PBE+D3(BJ) gives a 2D sheet of Pt₂SnSe₆ (space group No. 12) (2-layer) a computed smallest direct gap of 1.125 eV.